| crystal | symmetry | theory | result |
|---|---|---|---|
| CdAlSbSe | R3m | r2SCAN+rVV10 | rms displacement at 298 K (Cd, c) 0.128 Å; rms displacement at 298 K (Cd, perpendicular to c) 0.143 Å; rms displacement at 298 K (Al, c) 0.118 Å; rms displacement at 298 K (Al, perpendicular to c) 0.113 Å; rms displacement at 298 K (Sb, c) 0.115 Å; rms displacement at 298 K (Sb, perpendicular to c) 0.109 Å |
| film of Fe on α-Ga2O3 (0001) | - | r2SCAN | interface energy 1.75 J/m² |